{"compound": "Co9Ga2Zn", "space_group": "P4/mmm", "method": "PBEsol+DMFT", "maximum long-time d-shell magnetic moment in the paramagnetic phase [Bohr magnetons]": 0.862, "largest instantaneous d-shell magnetic moment [Bohr magnetons]": 1.581, "effective mass enhancement": 2.450}
{"compound": "Al3Cr", "space_group": "I4/mmm", "system": "-1% uniaxial deformation along [001]", "method": "PBEsol+DMFT", "remark": "not the ground state", "maximum long-time d-shell magnetic moment in the paramagnetic phase [Bohr magnetons]": 2.033, "largest instantaneous d-shell magnetic moment [Bohr magnetons]": 2.678}
{"compound": "GePd", "space_group": "F-43m", "method": "PBEsol+DMFT", "maximum long-time d-shell magnetic moment in the paramagnetic phase [Bohr magnetons]": 0.000, "largest instantaneous d-shell magnetic moment [Bohr magnetons]": 0.778, "effective mass enhancement": 1.012}
{"compound": "NiTaTe5", "space_group": "Cmcm", "method": "PBEsol+DMFT", "maximum long-time d-shell magnetic moment in the paramagnetic phase [Bohr magnetons]": 0.056, "largest instantaneous d-shell magnetic moment [Bohr magnetons]": 0.998, "effective mass enhancement": 1.053}
{"compound": "S8Sn3Ti", "space_group": "P3m1", "method": "PBEsol+DMFT", "maximum long-time d-shell magnetic moment in the paramagnetic phase [Bohr magnetons]": 0.017, "largest instantaneous d-shell magnetic moment [Bohr magnetons]": 1.413}
{"compound": "Cr2Ru", "space_group": "Fd-3m", "method": "PBEsol+DMFT", "maximum long-time d-shell magnetic moment in the paramagnetic phase [Bohr magnetons]": 0.129, "largest instantaneous d-shell magnetic moment [Bohr magnetons]": 1.925, "effective mass enhancement": 1.236}
{"compound": "V2PdAsS4", "space_group": "P312", "method": "PBEsol+DMFT", "maximum long-time d-shell magnetic moment in the paramagnetic phase [Bohr magnetons]": 0.189, "largest instantaneous d-shell magnetic moment [Bohr magnetons]": 1.803, "effective mass enhancement": 1.207}
{"compound": "Ge2LaMnPt", "space_group": "I-4m2", "system": "biaxially strained by -3% in the (001) plane, cell otherwise fixed", "method": "PBEsol+DMFT", "maximum long-time d-shell magnetic moment in the paramagnetic phase [Bohr magnetons]": 3.029, "largest instantaneous d-shell magnetic moment [Bohr magnetons]": 3.297}
{"compound": "FeIn2S4", "space_group": "I-4", "method": "PBEsol+DMFT", "maximum long-time d-shell magnetic moment in the paramagnetic phase [Bohr magnetons]": 3.422, "largest instantaneous d-shell magnetic moment [Bohr magnetons]": 3.488}
{"compound": "LuFe2CoC", "space_group": "P4/mmm", "system": "on the lattice of ScFe2CoC", "method": "PBEsol+DMFT", "remark": "doubtful: a control may not isolate what it is meant to, or may not be quite as described", "maximum long-time d-shell magnetic moment in the paramagnetic phase [Bohr magnetons]": 0.752, "largest instantaneous d-shell magnetic moment [Bohr magnetons]": 1.855, "effective mass enhancement": 2.041}
{"compound": "MnN2Si", "space_group": "R-3m", "system": "cell parameters taken from MnCN2", "method": "PBEsol+DMFT", "maximum long-time d-shell magnetic moment in the paramagnetic phase [Bohr magnetons]": 3.458, "largest instantaneous d-shell magnetic moment [Bohr magnetons]": 3.661}
{"compound": "BrCl5Cs2Ru", "space_group": "I4mm", "system": "+1.5% strain along the [100] axis, no transverse cell relaxation", "method": "PBEsol+DMFT", "maximum long-time d-shell magnetic moment in the paramagnetic phase [Bohr magnetons]": 1.759, "largest instantaneous d-shell magnetic moment [Bohr magnetons]": 2.138}
{"compound": "Ru3GaGe2", "space_group": "P-6m2", "method": "PBEsol+DMFT", "maximum long-time d-shell magnetic moment in the paramagnetic phase [Bohr magnetons]": 0.369, "largest instantaneous d-shell magnetic moment [Bohr magnetons]": 1.528, "effective mass enhancement": 1.411}
{"compound": "Fe4NiPt3", "space_group": "I4/mmm", "method": "PBEsol+DMFT", "maximum long-time d-shell magnetic moment in the paramagnetic phase [Bohr magnetons]": 2.463, "largest instantaneous d-shell magnetic moment [Bohr magnetons]": 2.736}
{"compound": "AuBr6Cu", "space_group": "R-3", "method": "PBEsol+DMFT", "maximum long-time d-shell magnetic moment in the paramagnetic phase [Bohr magnetons]": 0.004, "largest instantaneous d-shell magnetic moment [Bohr magnetons]": 0.239}
{"compound": "Co2ZnGa", "space_group": "I4/mmm", "method": "PBEsol+DMFT", "maximum long-time d-shell magnetic moment in the paramagnetic phase [Bohr magnetons]": 0.842, "largest instantaneous d-shell magnetic moment [Bohr magnetons]": 1.577, "effective mass enhancement": 2.203}
{"compound": "InNi3Sn3", "space_group": "Cm", "method": "PBEsol+DMFT", "maximum long-time d-shell magnetic moment in the paramagnetic phase [Bohr magnetons]": 0.052, "largest instantaneous d-shell magnetic moment [Bohr magnetons]": 0.966, "effective mass enhancement": 1.169}
{"compound": "AuLiMn", "space_group": "I4mm", "method": "PBEsol+DMFT", "maximum long-time d-shell magnetic moment in the paramagnetic phase [Bohr magnetons]": 3.791, "largest instantaneous d-shell magnetic moment [Bohr magnetons]": 3.868}
{"compound": "NbW", "space_group": "Cmmm", "method": "PBEsol+DMFT", "maximum long-time d-shell magnetic moment in the paramagnetic phase [Bohr magnetons]": 0.074, "largest instantaneous d-shell magnetic moment [Bohr magnetons]": 1.711, "effective mass enhancement": 1.047}
{"compound": "AlC4CuN4", "space_group": "P-43m", "method": "PBEsol+DMFT", "maximum long-time d-shell magnetic moment in the paramagnetic phase [Bohr magnetons]": 0.000, "largest instantaneous d-shell magnetic moment [Bohr magnetons]": 0.328}
{"compound": "AlTaTi2", "space_group": "P4/mmm", "method": "PBEsol+DMFT", "maximum long-time d-shell magnetic moment in the paramagnetic phase [Bohr magnetons]": 0.133, "largest instantaneous d-shell magnetic moment [Bohr magnetons]": 1.637, "effective mass enhancement": 1.122}
{"compound": "α-Fe2O3", "space_group": "R-3c", "system": "shear strain of +1.12% between the [11-20] and [0001] directions", "method": "PBEsol+DMFT", "maximum long-time d-shell magnetic moment in the paramagnetic phase [Bohr magnetons]": 4.714, "largest instantaneous d-shell magnetic moment [Bohr magnetons]": 4.740}
{"compound": "Mn3N2", "space_group": "I4/mmm", "system": "+3% uniaxial strain along [001], other dimensions held", "method": "PBEsol+DMFT", "remark": "not the ground state", "maximum long-time d-shell magnetic moment in the paramagnetic phase [Bohr magnetons]": 3.914, "largest instantaneous d-shell magnetic moment [Bohr magnetons]": 4.054}
{"compound": "Ge2PdZr", "space_group": "P4/nmm", "method": "PBEsol+DMFT", "maximum long-time d-shell magnetic moment in the paramagnetic phase [Bohr magnetons]": 0.029, "largest instantaneous d-shell magnetic moment [Bohr magnetons]": 0.755, "effective mass enhancement": 1.018}